Calculated properties

| Formula | Functional | Result |
|---|---|---|
| In<sub>2</sub>AsP subjected to a strain of +0.6% | golden rule on k·p from HSE with spin-orbit coupling, exact exchange interpolated by composition | spontaneous radiative recombination coefficient B 0.534 10⁻¹⁰ cm³/s |
| GaIn<sub>3</sub>As<sub>4</sub> subjected to a strain of −1.3% | VASP (HSE06, coarse mesh) | spontaneous radiative recombination coefficient B 0.694 10⁻¹⁰ cm³/s; log10 of the direct electron Auger coefficient C<sub>n</sub> -28.34 cm⁶/s; energy offset of the lowest satellite valley (X or L) 0.569 eV |
| GaIn<sub>3</sub>Sb<sub>4</sub> subjected to a strain of −0.7% | VASP (mBJ) | spontaneous radiative recombination coefficient B 0.220 10⁻¹⁰ cm³/s; direct hole Auger coefficient Cp (log10) -26.20 cm⁶/s; energy offset of the lowest satellite valley (X or L) 0.290 eV |
| GaSb subjected to a strain of +1.2% | VASP (HSE06, coarse mesh) | spontaneous radiative recombination coefficient B 1.92 10⁻¹⁰ cm³/s; log10 of the direct electron Auger coefficient C<sub>n</sub> -28.74 cm⁶/s; direct hole Auger coefficient Cp (log10) -28.75 cm⁶/s; energy offset of the lowest satellite valley (X or L) 0.253 eV |
| Ga<sub>2</sub>In<sub>2</sub>AsSb<sub>3</sub> subjected to a strain of −2% | golden rule on k·p from HSE with spin-orbit coupling, exact exchange interpolated by composition | spontaneous radiative recombination coefficient B 0.767 10⁻¹⁰ cm³/s |
| InSb subjected to a strain of −0.3% | golden rule on k·p from HSE with spin-orbit coupling, exact exchange interpolated by composition | spontaneous radiative recombination coefficient B 0.431 10⁻¹⁰ cm³/s |
| GaIn<sub>3</sub>As<sub>3</sub>P subjected to a strain of −2% | golden rule on k·p from HSE with spin-orbit coupling, exact exchange interpolated by composition | spontaneous radiative recombination coefficient B 0.974 10⁻¹⁰ cm³/s |
| GaIn<sub>3</sub>As<sub>3</sub>Sb subjected to a strain of +1% | VASP (mBJ) | spontaneous radiative recombination coefficient B 0.109 10⁻¹⁰ cm³/s; log10 of the direct electron Auger coefficient C<sub>n</sub> -25.93 cm⁶/s; energy offset of the lowest satellite valley (X or L) 0.562 eV |
| In<sub>4</sub>As<sub>3</sub>Sb subjected to a strain of −1% | golden rule on k·p from HSE with spin-orbit coupling, exact exchange interpolated by composition | spontaneous radiative recombination coefficient B 0.171 10⁻¹⁰ cm³/s |
| Ga<sub>3</sub>InSb<sub>4</sub> subjected to a strain of −0.8% | VASP (HSE06, coarse mesh) | spontaneous radiative recombination coefficient B 0.702 10⁻¹⁰ cm³/s; direct hole Auger coefficient Cp (log10) -27.13 cm⁶/s; energy offset of the lowest satellite valley (X or L) 0.311 eV |
| GaInAs2 at +2% strain | VASP (HSE06, coarse mesh) | spontaneous radiative recombination coefficient B 0.411 10⁻¹⁰ cm³/s; log10 of the direct electron Auger coefficient C<sub>n</sub> -28.02 cm⁶/s; energy offset of the lowest satellite valley (X or L) 0.652 eV |
| In2PSb at −2% strain | VASP (HSE06, coarse mesh) | spontaneous radiative recombination coefficient B 0.460 10⁻¹⁰ cm³/s; log10 of the direct electron Auger coefficient C<sub>n</sub> -27.45 cm⁶/s; energy offset of the lowest satellite valley (X or L) 0.553 eV |